Computed values

At the LAK on r2SCAN geometries level, an H atom (neighbours Ga at 1.56 Å (which has 3 O); nearest O at 2.47 and 2.56 Å) at an O vacancy with one H 3.8 Å away (charge -1; as H on metal; the missing O was bonded to 2 Ga and 1 Zn; the metals nearest to the vacant site are Zn at 1.7 Å, Ga at 1.8 Å, Zn at 2.1 Å, Zn at 2.4 Å and Zn at 2.8 Å) in amorphous GaZnO_x (Ga/Zn = 1/2) (remark: such values missed their lab check, which had only other elements; a learned potential made the glass; metals trap two of the electrons, and in HSE06 such forms are almost never as stable as charge +1) shows a ²H quadrupole coupling C_Q (eQV_zz/h) of 0.082 MHz and an EFG asymmetry parameter η of 0.06.
At the HSE06 on r2SCAN geometries level, an H atom (of a hydroxyl; nearest O at 0.994 and 1.69 Å; its O has Ga at 1.88 Å (which has 4 O), In at 2.12 Å (6 O)) at interstitial H (charge +1; as a hydroxyl; nearest metals Ga at 2.5 Å, In at 2.7 Å, In at 2.7 Å, Ga at 2.8 Å and In at 3.1 Å) in amorphous InGaO_x (In/Ga = 1/1) (remark: such values missed their lab check, which had only other elements; a learned potential made the glass) shows a ²H quadrupole coupling C_Q (eQV_zz/h) of 0.203 MHz and an EFG asymmetry parameter η of 0.06.